| compound | symmetry | theory | result |
|---|---|---|---|
| NbO2F | P-1 | r²SCAN | mean Bader effective charge Q_B of Nb 2.97 e; mean Bader effective charge Q_B of O -1.12 e; mean Bader effective charge Q_B of F -0.74 e |
| Y8Zn | I4/mmm | r²SCAN | mean Bader effective charge Q_B of Y 0.33 e; mean Bader effective charge Q_B of Zn -1.84 e |
| Mn5Si3O12 | I41/a | r2SCAN+U | mean Bader effective charge Q_B of Mn 1.72 e; mean Bader effective charge Q_B of Si 3.30 e; mean Bader effective charge Q_B of O -1.54 e |
| LaNb2Co9 | R-3m | r²SCAN | mean Bader effective charge Q_B of La 1.30 e; mean Bader effective charge Q_B of Nb 0.93 e; mean Bader effective charge Q_B of Co -0.35 e |
| BaSr6Ca5 | Immm | r²SCAN | mean Bader effective charge Q_B of Ba 0.48 e; mean Bader effective charge Q_B of Sr 0.67 e; mean Bader effective charge Q_B of Ca -0.90 e |
| Ti4NbIr5 | P4/mmm | r²SCAN | mean Bader effective charge Q_B of Ti 1.55 e; mean Bader effective charge Q_B of Nb 1.20 e; mean Bader effective charge Q_B of Ir -1.48 e |
| Zn2CrF6 | P2_1/c | r2SCAN+U | mean Bader effective charge Q_B of Zn 1.52 e; mean Bader effective charge Q_B of Cr 1.60 e; mean Bader effective charge Q_B of F -0.77 e |
| KY(SO4)2 | P-3 | r²SCAN | mean Bader effective charge Q_B of K 0.92 e; mean Bader effective charge Q_B of Y 2.38 e; mean Bader effective charge Q_B of S 4.11 e; mean Bader effective charge Q_B of O -1.44 e |
| Fe4Pd15Ag | P4/mmm | r²SCAN | mean Bader effective charge Q_B of Fe 0.85 e; mean Bader effective charge Q_B of Pd -0.24 e; mean Bader effective charge Q_B of Ag 0.13 e |
| YPtGa2 | Cmcm | r²SCAN | mean Bader effective charge Q_B of Y 1.72 e; mean Bader effective charge Q_B of Pt -1.68 e; mean Bader effective charge Q_B of Ga -0.02 e |
| V2MnGe | Ama2 | r²SCAN | mean Bader effective charge Q_B of V 0.62 e; mean Bader effective charge Q_B of Mn -0.06 e; mean Bader effective charge Q_B of Ge -1.18 e |
| RbAgZrCl6 | P-31c | r2SCAN+rVV10 | mean Bader effective charge Q_B of Rb 0.89 e; mean Bader effective charge Q_B of Ag 0.64 e; mean Bader effective charge Q_B of Zr 2.47 e; mean Bader effective charge Q_B of Cl -0.67 e |